{"formula": "F-43m CdTe(110) on F-43m InSb(110)", "xc": "r²SCAN+rVV10", "work of separation W_sep [J m-2]": 0.893, "closest atomic contact across the interface [Å]": 2.78, "interface dipole [eV]": 0.111}
{"formula": "Fd-3m MgIn2S4(100) on I-4 Cu2ZnSnS4(001)", "xc": "r²SCAN+rVV10", "work of separation W_sep [J m-2]": 0.735, "closest atomic contact across the interface [Å]": 2.21}
{"formula": "Si(110) (Fd-3m) deposited on AlP(110) (F-43m)", "xc": "r²SCAN+rVV10", "work of separation W_sep [J m-2]": 2.73, "closest atomic contact across the interface [Å]": 2.29, "interface dipole [eV]": 0.402}
{"formula": "F-43m AlAs(110) on Fd-3m ZnAl2S4(110)", "xc": "r²SCAN+rVV10", "work of separation W_sep [J m-2]": 0.709, "closest atomic contact across the interface [Å]": 2.31, "interface dipole [eV]": -0.239}
{"formula": "Cu(110) (Fm-3m) deposited on CuI(110) (F-43m)", "xc": "r²SCAN+rVV10", "remark": "this method failed a lab check: work of separation", "work of separation W_sep [J m-2]": 1.28}
{"formula": "CaS(100) (Fm-3m) deposited on MnTe(10-12) (P6_3/mmc)", "xc": "r²SCAN+rVV10", "work of separation W_sep [J m-2]": 0.549, "closest atomic contact across the interface [Å]": 2.43, "interface dipole [eV]": -1.08}
{"formula": "TmTl(100) (Pm-3m) deposited on CaTiO3(010) (Pnma), fit 4", "xc": "r²SCAN+rVV10", "remark": "this method failed a lab check: work of separation", "work of separation W_sep [J m-2]": 4.08}
{"formula": "ZrN(100) (Fm-3m) deposited on Ti3Al(10-10) (P6_3/mmc)", "xc": "r²SCAN+rVV10", "work of separation W_sep [J m-2]": 2.74, "closest atomic contact across the interface [Å]": 2.11, "ΔΦ (ZrN relative to Ti3Al) [eV]": -1.37}
{"formula": "Fm-3m RbI(100) on P21/c La2SiO5(100)", "xc": "r²SCAN+rVV10", "work of separation W_sep [J m-2]": 0.661, "closest atomic contact across the interface [Å]": 2.87, "interface dipole [eV]": 0.558}
{"formula": "Fm-3m NaBr(110) on Pnma SnSe(100)", "xc": "r²SCAN+rVV10", "work of separation W_sep [J m-2]": 0.299, "closest atomic contact across the interface [Å]": 3.11, "interface dipole [eV]": 0.0296}
{"formula": "P63/m Si3N4(10-10) on F-43m GaAs(110)", "xc": "r²SCAN+rVV10", "work of separation W_sep [J m-2]": 1.53, "closest atomic contact across the interface [Å]": 1.92, "interface dipole [eV]": 1.86}
{"formula": "W(110) (Im-3m) deposited on TmAu(110) (Pm-3m)", "xc": "r²SCAN+rVV10", "work of separation W_sep [J m-2]": 3.48, "closest atomic contact across the interface [Å]": 2.86, "ΔΦ (W relative to TmAu) [eV]": 1.57}